When a Mn interstitial defect (Mn<sub>i</sub>) in zirconia (Pca2<sub>1</sub>, no. 29) is calculated with DD-RSH-CAM (remark: this charge state isn't settled), the distance between Mn and its nearest neighbor O in the -1 charge state is 1.98 Å, the distance between Mn and its nearest neighbor O in the -2 charge state is 1.98 Å and the distance between Mn and its nearest neighbor O in the -3 charge state is 2.09 Å. We ran DD-RSH-CAM on interstitial Mn in bixbyite In2O3 (Ia-3) (remark: this charge state isn't settled) and found that its distance between Mn and its nearest neighbor O in the +5 charge state is 1.88 Å, its distance between Mn and its nearest neighbor O in the +3 charge state is 1.89 Å and its distance between Mn and its nearest neighbor O in the +2 charge state is 2.12 Å. When a Mn substitutional on Zn (Mn<sub>Zn</sub>) in zinc oxide is calculated with DD-RSH-CAM, the distance between Mn and its nearest neighbor O in the +2 charge state is 1.76 Å, the displacement of Mn from the lattice site in charge state +2 is 0.07 Å, the distance between Mn and its nearest neighbor O in the +1 charge state is 1.88 Å, the displacement of Mn from the lattice site in charge state +1 is 0.04 Å, the distance between Mn and its nearest neighbor O in the 0 charge state is 2.03 Å and the displacement of Mn from the lattice site in charge state 0 is 0.00 Å.